Computed values

| crystal | symmetry | system | method | remark | result |
|---|---|---|---|---|---|
| PdPtGeSi | Pm | at 2.5 GPa | DFT-PBE | - | longest distance from Pt to its first shell of neighbours 3.106 Å; change in volume -1.670 % |
| Ir-Co-Pt compound IrCo2Pt | C2/m | biaxial ε∥ = +1%, (001) plane | DFT-PBEsol | - | longest distance from Pt to its first shell of neighbours 2.672 Å; strain normal to the (001) plane -0.753 % |
| PtPdNi2Si4 (platinum palladium nickel silicide) | Pm | biaxial ε∥ = +1%, (100) plane | DFT-PBE | - | longest distance from Pt to its first shell of neighbours 2.858 Å; strain normal to the (100) plane -0.777 % |
| Fe-Pt-Ni compound Fe2PtNi9 | Cmmm | - | DFT-PBEsol | - | longest distance from Pt to its first shell of neighbours 2.557 Å |
| Fe3Co2Pt | P2/m | +0.75% biaxial strain in the (001) plane | DFT-PBE | - | longest distance from Pt to its first shell of neighbours 2.701 Å; strain normal to the (001) plane -0.610 % |
| PtNiGeSi | Pm | at 7.5 GPa | DFT-PBEsol | - | longest distance from Pt to its first shell of neighbours 2.878 Å; change in volume -3.803 % |
| Pt-Ga-Bi compound Pt2GaBi | Pmmn | - | DFT-PBEsol | - | longest distance from Pt to its first shell of neighbours 2.943 Å |
| Ir-Pt compound IrPt | C2/m | at 8 GPa | DFT-PBE | - | longest distance from Pt to its first shell of neighbours 2.783 Å; change in volume -2.515 % |
| orthorhombic platinum silicide | - | +2% [001] uniaxial strain | DFT-PBEsol | - | longest distance from Pt to its first shell of neighbours 2.933 Å; mean transverse strain -0.687 % |
| TiPt7Si5Ge3 | Pm | +2.25% [100] uniaxial strain | DFT-PBEsol | doubtful | longest distance from Pt to its first shell of neighbours 3.100 Å |
| PtPd2NiSi4 (platinum palladium nickel silicide) | Pm | biaxial ε∥ = +1.6%, (100) plane | DFT-PBE | - | longest distance from Pt to its first shell of neighbours 2.967 Å; strain normal to the (100) plane -1.187 % |
| FePtNi6 | Pmm2 | -0.5% biaxial strain in the (001) plane | DFT-PBE | - | longest distance from Pt to its first shell of neighbours 2.570 Å; strain normal to the (001) plane 0.477 % |
| InPtZn | Imma | -2.4% uniaxial strain along [001] | DFT-PBEsol | - | longest distance from Pt to its first shell of neighbours 3.113 Å; mean transverse strain 1.183 % |
| Pt4GeSi3 | Pm | biaxial ε∥ = -1.2%, (100) plane | DFT (r2SCAN) | - | longest distance from Pt to its first shell of neighbours 3.047 Å; strain normal to the (100) plane 1.235 % |
| Pt2GeSi | Pmc21 | biaxial ε∥ = +2%, (001) plane | DFT-PBE | - | longest distance from Pt to its first shell of neighbours 3.046 Å; strain normal to the (001) plane -1.931 % |
| HfPtS4 (hafnium platinum sulfide) | P2/m | biaxial ε∥ = +1.2%, (100) plane | rev-vdW-DF2 | - | longest distance from Pt to its first shell of neighbours 2.451 Å; strain normal to the (100) plane -1.099 % |
| CoPt2NiSi4 (cobalt platinum nickel silicide) | Pm | biaxial ε∥ = -3%, (010) plane | DFT (r2SCAN) | - | longest distance from Pt to its first shell of neighbours 2.887 Å; strain normal to the (010) plane 3.678 % |
| Fe-Co-Pt-Ni compound Fe3CoPt3Ni5 | Pmmm | - | DFT-PBEsol | - | longest distance from Pt to its first shell of neighbours 2.671 Å |
| Pt-Cu-Sn compound PtCuSn2 | Pnnm | biaxial ε∥ = +3%, (001) plane | DFT-PBE | - | longest distance from Pt to its first shell of neighbours 2.776 Å |
| PtIrSi2 (platinum iridium silicide) | Pmn21 | biaxial ε∥ = -2%, (001) plane | DFT-PBEsol | - | longest distance from Pt to its first shell of neighbours 3.001 Å; strain normal to the (001) plane 1.827 % |
| IrPtO4 (iridium platinum oxide) | Pmmm | biaxial ε∥ = -0.5%, (001) plane | DFT-PBE | - | longest distance from Pt to its first shell of neighbours 2.022 Å; strain normal to the (001) plane 0.285 % |
| PtNi3Si4 | Pmc21 | +3% biaxial strain in the (001) plane | DFT-PBE | - | longest distance from Pt to its first shell of neighbours 2.908 Å; strain normal to the (001) plane -3.077 % |
| Fe-Pt-Ni compound Fe4PtNi3 | C2/m | biaxial ε∥ = -1%, (001) plane | DFT-PBEsol | - | longest distance from Pt to its first shell of neighbours 2.556 Å; strain normal to the (001) plane 0.581 % |
| Pt3NiSi4 (platinum nickel silicide) | Pm | biaxial ε∥ = +1%, (010) plane | DFT-PBE | - | longest distance from Pt to its first shell of neighbours 2.946 Å; strain normal to the (010) plane -1.147 % |